Computed values

Formula & Symmetry & Theory & Result \\
\hline
CoV₂O₅ & #15 & r²SCAN+U & energy gain of the most stable altermagnetic configuration over the lowest non-altermagnetic one -17.2 meV per magnetic atom \\
MgVO₂ & #227 & r²SCAN+U & energy gain of the most stable altermagnetic configuration over the lowest non-altermagnetic one -3.5 meV per magnetic atom \\
Cu₂ThO₄ & #88 & r²SCAN+U & energy gain of the most stable altermagnetic configuration over the lowest non-altermagnetic one -0.1 meV per magnetic atom \\
FeGeAs & #31 & r²SCAN & energy gain of the most stable altermagnetic configuration over the lowest non-altermagnetic one -19.0 meV per magnetic atom \\
MoBO3 & R-3c & r²SCAN+U & energy gain of the most stable altermagnetic configuration over the lowest non-altermagnetic one -3.8 meV per magnetic atom \\
Gd₃In₅O₁₂ & #230 & r²SCAN & energy gain of the most stable altermagnetic configuration over the lowest non-altermagnetic one 0.0 meV per magnetic atom \\
CaYMnZrO₆ & #9 & r²SCAN & energy gain of the most stable altermagnetic configuration over the lowest non-altermagnetic one -38.1 meV per magnetic atom \\
ReFeSi & #40 & r²SCAN & energy gain of the most stable altermagnetic configuration over the lowest non-altermagnetic one -9.5 meV per magnetic atom \\
L10 CoNi & #123 & r²SCAN & energy gain of the most stable altermagnetic configuration over the lowest non-altermagnetic one -533.8 meV per magnetic atom \\
DyFe₆Ga₆ & #71 & r²SCAN & energy gain of the most stable altermagnetic configuration over the lowest non-altermagnetic one -126.0 meV per magnetic atom \\
SrGeRuO₅ & #15 & r²SCAN & energy gain of the most stable altermagnetic configuration over the lowest non-altermagnetic one -2.6 meV per magnetic atom \\
FeAlVO₅ & #15 & r²SCAN+U & energy gain of the most stable altermagnetic configuration over the lowest non-altermagnetic one -2.3 meV per magnetic atom \\
CaV₅O₇ & #4 & r²SCAN+U & energy gain of the most stable altermagnetic configuration over the lowest non-altermagnetic one -71.0 meV per magnetic atom \\
Ir2FeGa & P4/mcc & r²SCAN & energy gain of the most stable altermagnetic configuration over the lowest non-altermagnetic one 16.9 meV per magnetic atom; average altermagnetic (AM) splitting of opposite-spin bands 0.069 eV; maximal altermagnetic spin-splitting energy 0.60 eV; maximum spin polarization of the current over all directions 69 % \\
V₃O₄ & #109 & r²SCAN+U & energy gain of the most stable altermagnetic configuration over the lowest non-altermagnetic one 3.0 meV per magnetic atom \\
titanium sesquioxide & #60 & r²SCAN+U & energy gain of the most stable altermagnetic configuration over the lowest non-altermagnetic one -6.7 meV per magnetic atom \\